crystal; functional; remark; energy of the surface-bond-breaking configuration relative to the lowest-energy intact configuration [eV]
a 4-atom Cu cluster on Ge(100)-(2×1), with one H on each dimer atom; r2SCAN+rVV10; "this method missed its lab check; reactions weren't searched for, so a lower one may exist"; -1.96
Mo_3 on the (101) surface of α-cristobalite SiO2 bearing 4.9 Cl atoms per nm²; r2SCAN+rVV10; "this method missed its lab check; reactions weren't searched for, so a lower one may exist"; -4.13